| Compound | Space group | Theory | Result |
|---|---|---|---|
| Ca4InGa3 | Pmm2 | r2SCAN | average Ca Bader charge 1.34 e; average In Bader charge -1.31 e; average Ga Bader charge -1.35 e |
| Ba₂AgCo₃F₁₂ | C2/m, no. 12 | r2SCAN+U | average Ag Bader charge 0.80 e; average Ba Bader charge 1.75 e; average Co Bader charge 1.69 e; average F Bader charge -0.78 e |
| ThBi | Pm3̄m, no. 221 | r2SCAN+rVV10 | average Th Bader charge 1.35 e; average Bi Bader charge -1.35 e |
| Zr₂IrGa₃ | Cm, no. 8 | r2SCAN | average Zr Bader charge 1.55 e; average Ir Bader charge -1.87 e; average Ga Bader charge -0.41 e |
| MnPd₃Au | C2/c, no. 15 | r2SCAN | average Mn Bader charge 1.01 e; average Pd Bader charge -0.21 e; average Au Bader charge -0.38 e |
| C₄H₈K₂N₄NiO₁₀ | P2₁/c, no. 14 | r2SCAN+U+rVV10 | average K Bader charge 0.88 e; average Ni Bader charge 1.00 e; average C Bader charge 1.50 e; average O Bader charge -1.09 e; average N Bader charge -0.74 e; average H Bader charge 0.64 e |
| LaSc3Ag4 | P4/mmm | r2SCAN | average La Bader charge 1.31 e; average Sc Bader charge 1.50 e; average Ag Bader charge -1.45 e |
| Zr₂TiNiIr₂Al₃ | Amm2, no. 38 | r2SCAN | average Zr Bader charge 1.61 e; average Ti Bader charge 1.48 e; average Ni Bader charge -3.01 e; average Ir Bader charge -2.89 e; average Al Bader charge 1.36 e |